1. Ca2NiPtGa (space group Imm2): r2SCAN+rVV10 formation energy -0.68 eV per atom
2. EuMnSbF (space group Pmmn), at 3 GPa: PBEsol (remark: without LO-TO splitting) highest zone-center phonon 285 cm⁻¹
3. Cs3Au2I (space group Immm), on the lattice of Cs3Au2Br: vdW-DF3-opt1 (remark: without LO-TO splitting) highest zone-center phonon 112 cm⁻¹
4. BaSnS3 (space group R-3c): PBEsol+D3 formation energy -1.27 eV per atom